We ran r2SCAN on r2SCAN+rVV10 geometries on a surface Ru atom (bonded to 2 H and 9 Ru, and to O of the adsorbate; level with the adsorbate-free surface's top heavy atom; one of 3 alike) beside reacted CF3COOH (turned into C2H2F3O2 (with H from the slab, on Ru)) on H/Ru(0001) (1 ML, fcc hollow) (adsorbed at a surface density of 0.99 × 10¹⁴ per cm²) (remark: other products may be lower) and found that its net Bader charge of the ruthenium atom in the ground state is 0.29 e and its q_Bader(Ru) with the core hole (hole charge included) is -0.03 e.